First-principles data

glassy InGaZnO₄, O atom (bonded to 1 In, 1 Ga and 2 Zn; 3.32 Å from the defect) at an O vacancy (charge 0; the missing O was bonded to 1 In and 3 Zn; nearest metals Zn at 1.6 Å, In at 1.7 Å, Zn at 1.8 Å, Zn at 2.8 Å and Zn at 3.3 Å)
functional: DFT (r2SCAN)
remark: such values missed their lab check; a learned potential made the glass; includes a lasting rearrangement of the glass
¹⁷O quadrupolar coupling constant C_Q: -2.25 MHz
EFG tensor asymmetry: 0.78